Calculated properties

Calculations on one Ti adatom at the A step of Os(0001), the step with a square microfacet with PBEsol yield an energy at the step's foot relative to the terrace of -1.245 eV.
Calculations on one Bi adatom at the A step of Pd(111), the step with a square microfacet with PBEsol yield an energy at the step's foot relative to the terrace of -0.906 eV.
With RPBE, we obtain for one Hf adatom at the A step of Ru(0001), the step with a square microfacet an energy at the step's foot relative to the terrace of -1.097 eV.
Calculations on a single Zr atom adsorbed at the B step edge (triangular microfacet) of Al(111) with r2SCAN+rVV10 (remark: the adatom is metastable, as it's lower once it enters or rearranges the surface) yield an energy at the step's foot relative to the terrace of -1.169 eV.
Calculations on a single Al adatom at an A step (with a square microfacet) of Rh(111) with PBEsol yield an energy at the step's foot relative to the terrace of -1.200 eV.
Calculations on a single Co atom adsorbed at the B step edge (triangular microfacet) of Au(111) with PBEsol yield an energy at the step's foot relative to the terrace of -0.811 eV.
Calculations on an isolated magnesium adatom at a B step on Mg(0001) with r2SCAN+rVV10 yield an energy at the step's foot relative to the terrace of -0.725 eV.
Calculations on a single Pd adatom at a close-packed step of Nb(110) with PBEsol yield an energy at the step's foot relative to the terrace of -0.517 eV.
With PBEsol, we obtain for a lone Fe adatom at a step of Pt(100) whose edge runs along a close-packed row an energy at the step's foot relative to the terrace of -0.192 eV.
With r2SCAN+rVV10, we obtain for a single Al adatom at an A step (with a square microfacet) of Ir(111) an energy at the step's foot relative to the terrace of -1.469 eV.
With r2SCAN+rVV10, we obtain for one Fe adatom at the A step of Cu(111), the step with a square microfacet an energy at the step's foot relative to the terrace of -0.671 eV.
Calculations on a single Ti adatom at a close-packed step of W(110) with RPBE yield an energy at the step's foot relative to the terrace of -0.587 eV.